Task: estimate the r2SCAN molecular dynamics result for one impact of a neutral 5 eV Ar atom on (0001) surface of graphite (projectile launched 45° from the normal, aimed to miss one top-layer carbon atom by 1.26 Å and another by 0.43 Å, 0 K substrate, depths taken from the highest host atom, negative above it) (remark: one trajectory, not a mean).
Answer: projectile depth at 98.8 fs -2.51 Å, projectile depth at 117 fs -2.85 Å, projectile depth at 135.2 fs -3.19 Å and projectile depth at 153.3 fs -3.54 Å

Task: estimate the r2SCAN molecular dynamics result for one impact of a neutral 50 eV Ar atom on Si(100)-(2×1), with one Br on each dimer atom (incident at 75° from the normal, on a line that passes 1.68 Å from Br 2.1 Å above the top and 0.29 Å from Br 2.1 Å above the top, slab at 0 K, depths below the host's highest atom, negative above it) (remark: one trajectory, not a mean).
Answer: projectile depth at 0.8 fs -5.53 Å, projectile depth at 5 fs -5.36 Å, projectile depth at 9.2 fs -5.19 Å, projectile depth at 13.4 fs -5.02 Å, projectile depth at 17.6 fs -4.86 Å and projectile depth at 21.7 fs -4.69 Å

Q: What does r2SCAN molecular dynamics give for one impact of a neutral 8 eV He atom on pristine tungsten (100) surface (incidence: normal, impact parameters: 1.36 Å (first-layer W) and 1.23 Å (W, 1.5 Å deep), slab temperature: 0 K, depth origin: topmost host atom, positive downward) (remark: one trajectory, not a mean)?
A: The projectile depth at 0.7 fs is -3.22 Å, the projectile depth at 4 fs is -2.57 Å, the projectile depth at 7.3 fs is -1.92 Å, the projectile depth at 10.8 fs is -1.27 Å, the projectile depth at 14.6 fs is -0.64 Å and the projectile depth at 19.1 fs is -0.08 Å.

Task: estimate the r2SCAN molecular dynamics result for one impact of a neutral 14.3 eV Xe atom on pristine platinum (111) surface (projectile launched 45° from the normal, aimed to miss one top-layer platinum atom by 0.70 Å and another by 1.57 Å, 0 K substrate, depths taken from the highest host atom, negative above it) (remark: one trajectory, not a mean).
Answer: projectile depth at 1.3 fs -4.26 Å, projectile depth at 16.5 fs -3.77 Å, projectile depth at 30.6 fs -3.30 Å, projectile depth at 44.8 fs -2.84 Å, projectile depth at 59 fs -2.39 Å and projectile depth at 73.8 fs -1.95 Å